First-principles data

When SiHMe3 adsorbed on bare Cu(111) (molecular adsorption, coverage 1.14 nm⁻²) is calculated with rev-vdW-DF2, the shortest bond from adsorbate H to surface Cu is 1.73 Å.